Computed values

When monoclinic AlN6Sc4Y in C2 is calculated with PET-OMAD-S (machine-learned potential), the E_form is -1.83 eV per atom.
When tetragonal Ba2CuO6Te in I4/mmm is calculated with GGA-PBEsol, the E_form is -1.85 eV per atom.
When Hg4CdSeTe4 in R3m is calculated with revPBE+D3(BJ), the E_form is -0.12 eV per atom.
When tetragonal Ag4NiPdSn2 in P-4m2 is calculated with PET-OMat-S (machine-learned potential) (remark: doubtful: it relaxed to a cell whose proportions differ from the given one's by over 8%), the E_form is -0.10 eV per atom.